Calculated properties

derived from G0W0 from HSE06 predicts that MgZnTeSe (R3m) has a widening of HSE06's gap by G0W0 of 0.67 eV.
PBEsol+DMFT at 600 K gives FeS (Pnma) (double counting: following, kelvin: 600) a magnetic ions' share of the states at the poorer edge of that gap of 0.0 %.